DFT results

* Ca₅Sn₃Sr [Cccm]: DFT (PBE) energy of formation -0.61 eV per atom
* MgN₂Ti [R-3m]: r2SCANh net moment 0.00 μB per atom
* FeGeRhSc [F-43m]: r2SCAN meta-GGA volume 14.5 Å³ per atom
* Fe₂Li₃O₅ [C2/m]: r2SCAN meta-GGA net moment 0.00 μB per atom